DFT results

According to SCAN, an atomically thin sheet of Bi1 Sb2 Sc1 Se2 Te4 (remark: doubtful: it includes the strain energy of another functional's geometry) has a mixing enthalpy ΔH_mix with respect to BiSbSeTe2 and ScSbSeTe2 in the same 2D structure of 13.01 meV atom⁻¹.